{"compound": "hydrogen-terminated silicon (111) with one Si-H bond per top-layer atom", "system": "etch step (*Si)3SiCl + H2O(g) → (*Si)2SiCl(OH) + *SiH (H2O breaking the Si-Si back bond), computational cell spanning 1.15 nm² in the surface plane", "method": "r²SCAN+rVV10", "remark": "not checked against measurements", "ΔE_ads prior to reaction (< 0 when bound) [eV]": -0.16, "energy of the product state with respect to the non-interacting reactants [eV]": 0.06}
{"compound": "the Si-terminated fluorite CoSi2(111) / one sheet of graphene / Si-terminated fluorite CoSi2(111) junction", "system": "listed from the bottom up, matched at 3:7:3 surface cells, each crystal's close-packed rows turned from the last one's by 11° then 11°, the two leads aligned, taking the sheet's zigzag rows", "method": "r²SCAN + Landauer transport", "remark": "this method missed its lab check on sharp joins of pure metals; an idealized interface", "areal resistance [fΩ m²]": 27.3, "R̄ [%]": 95.8, "Landauer conductance per unit area [×10¹⁵ S/m²]": 0.03507}
{"compound": "CH₃CH₂CH₃* → CH₃CH₂CH₂* + H* on the Si/Ti-terminated C54-TiSi₂(131) surface (lattice parameters a < b < c)", "method": "harmonic transition-state theory on r²SCAN+rVV10//rev-vdW-DF2", "remark": "the same calculation in rev-vdW-DF2 missed its lab check on barriers; the barrier may be too low, as DFT didn't follow the whole path", "log10(k1/s⁻¹), forward step, T = 200 °C": 3.7, "log10(k1/s⁻¹), forward step, T = 300 °C": 5.1, "log10(k1/s⁻¹), forward step, T = 400 °C": 6.1, "common logarithm of the rate constant of the back reaction in s⁻¹ per site, at 300 °C and unit coverages": 7.5, "log10 of the fraction of gas-phase collisions with the surface that lead to reaction at 300 °C": -4.5}
{"compound": "Lu/Nb co-substituted Hf₀.₅Zr₀.₅O₂ (monoclinic, P21/c) with cation fractions of 12.5% and 12.5%, respectively", "system": "zero external stress, random alloy modelled by one Hf₁₂Zr₁₂Lu₄Nb₄O₆₄ SQS", "method": "DFT-PBEsol", "remark": "not checked against measurements", "minimum pseudocubic lattice parameter [angstrom]": 5.112, "intermediate axis length of the pseudocubic unit cell [angstrom]": 5.198, "longest pseudocubic lattice constant [angstrom]": 5.283}